Simulation summary

1. α-cristobalite SiO2(101) with 4.9 single silanols per nm², band of the C-C stretch of CH3 bonded to C (one mode per cell) at the reacting site after the step O-MoCl4* + BEt3 → O-MoEtCl3* + BEt2Cl (earlier: MoCl5 binds at O-H and loses Cl as HCl), 1.6 nm² cell: rev-vdW-DF2 (remark: such values missed their lab check in r2SCAN+rVV10; the product may have lower forms) harmonic wavenumber 957 1/cm